Computed values

| formula | theory | remark | formation energy with respect to solid Al and gas-phase H₂ [eV] |
|---|---|---|---|
| AlH adsorbed on Cu(111) | optB88-vdW//rev-vdW-DF2 | the same calculation in rev-vdW-DF2 missed its lab check | -0.31 |